First-principles data

When SiGeO4 (C2221) is calculated with HSE06+BSE, the binding energy of the lowest zero-momentum exciton is 1.203 eV, the excitation energy of the lowest-lying bright excitonic state is 5.576 eV and the n_BSE(589 nm) is 1.645.